[HSE06-D3(BJ)//r²SCAN+rVV10] amorphous Al₂O₃ with 7.2 OH/nm², reaction [C6H5S]* + MoO2Cl2 → Cl* + [C6H5S]MoO2Cl at a full inhibitor layer of benzenethiol (bound by PhSH + OH* → C6H5S* + H2O; 2.7 per nm²), less one molecule per cell,, 1.11 nm² periodic slab model (remark: not checked against measurements; one patch of a glass that a learned potential made; the slab has a lower form): ΔE_rxn (separated reactants → adsorbed products) = -1.15 eV, reaction energy to the fully separated products, referenced to the separated reactants = -0.12 eV
[RPBE//rev-vdW-DF2] bond scission of adsorbed CH₃CH₂C that gives CH₃CHC* and H* on iridium (211) (remark: not checked against measurements): energy change of the surface reaction, each species adsorbed on its own = -0.15 eV
[RPBE//rev-vdW-DF2] bond scission of adsorbed CHNC(CH₃)NC that gives CNC(CH₃)NC* and H* on cobalt (0001) (remark: not checked against measurements): energy change of the surface reaction, each species adsorbed on its own = -0.70 eV
[rev-vdW-DF2//r²SCAN+rVV10] amorphous SiO2 with 4.1 OH per nm², reaction O-[C4H12NSi]* + RuCp2 → O-Ru(C5H5)* + [C4H12NSi]C5H5 (RuCp2 = bis(cyclopentadienyl)ruthenium) at a full inhibitor layer of bis(dimethylamino)dimethylsilane (bound by SiMe2(NMe2)2 + H* → SiC4H12N* + C2H7N; 2.1 per nm²), 1.45 nm² cell (remark: not checked against measurements; one patch of a glass that a learned potential made; the slab has a lower form): ΔE_rxn (separated reactants → adsorbed products) = 3.05 eV, reaction energy to the fully separated products, referenced to the separated reactants = 3.46 eV
[optB88-vdW//rev-vdW-DF2] reaction Mo((CH3)3CN)2Cl* → Mo((CH3)3CN)Cl* + (CH3)3CN* on Mo(110) (remark: this method puts whole depositions too far uphill): energy change of the surface reaction, each species adsorbed on its own = -1.08 eV
[optB88-vdW//rev-vdW-DF2] TiI₃(a) → TiI₂(a) + I(a) on the Al-terminated (110) face of Al₃Ti (remark: this method puts whole depositions too far uphill): energy change of the surface reaction, each species adsorbed on its own = 0.13 eV
[r²SCAN on r²SCAN+rVV10 geometries] hydrogenated amorphous silicon nitride (SiN:H) with 20% H (modelled as Si44N62H26), reaction Si-H + H2O → Si-OH + H2 of one molecule with one Si-H bond, at one 1.47 Å bond picked as typical, with the attacked Si bonded to 1 H and 3 N, and the leaving H to 1 Si (remark: the same calculation in r2SCAN+rVV10 missed its lab check on reaction energies; the glass is a bond-switching model): reaction energy ΔE (from the isolated molecule and bare glass, byproduct released as gas, negative if favorable) = -1.03 eV
[r²SCAN+rVV10] clean ruthenium (0001) surface, reaction [C5H6O2]H* + Hf(OtBu)4 → [C5H6O2]Hf(OtBu)3* + tBuOH (Hf(OtBu)4 = tetrakis(tert-butoxo)hafnium) at a full inhibitor layer of acetylacetone (enol) (bound by Hacac → C5H7O2* + ½ H2; 2.5 per nm²), less one molecule per cell,, 1.57 nm² periodic slab model (remark: not checked against measurements; the separated products may be too high): reaction energy to the fully separated products, referenced to the separated reactants = -1.13 eV
[RPBE//rev-vdW-DF2] the reaction Ta(NH3)Br* → Ta(HBr)(NH2)* on N-terminated ε-TaN(10-11) (remark: this method puts whole depositions too far uphill): energy change of the surface reaction, each species adsorbed on its own = 1.61 eV
[rev-vdW-DF2//r²SCAN+rVV10] clean tungsten (110) surface, reaction [C4H10O3P]* + Mo(PhEt)2 → [C4H10O3P]Mo(PhEt)* + PhEt (Mo(PhEt)2 = bis(ethylbenzene)molybdenum) at a full inhibitor layer of butylphosphonic acid (bound by BuPO3H2 → PC4H10O3* + ½ H2; 5.4 per nm²), less one molecule per cell,, 1.48 nm² periodic slab model (remark: not checked against measurements; the reference layer relaxed to a lower form): reaction energy to the fully separated products, referenced to the separated reactants = 2.54 eV
[r²SCAN+rVV10] amorphous HfO₂ with 6.7 OH/nm², reaction MoO2Cl2 → MoO2Cl* + Cl* at a full inhibitor layer of acetylacetone (enol) (bound by Hacac + OH* → C5H7O2* + H2O; 3.3 per nm²), 1.19 nm² periodic slab model (remark: not checked against measurements; a surface atom is drawn up, over an unknown barrier; one patch of a glass that a learned potential made): ΔE_rxn (separated reactants → adsorbed products) = -0.50 eV
[RPBE//rev-vdW-DF2] the reaction Al(C2H5)Cl2* → Al(C2H5)Cl* + Cl* on Al/Rh-terminated RhAl(110) (remark: this method puts whole depositions too far uphill): energy change of the surface reaction, each species adsorbed on its own = -0.08 eV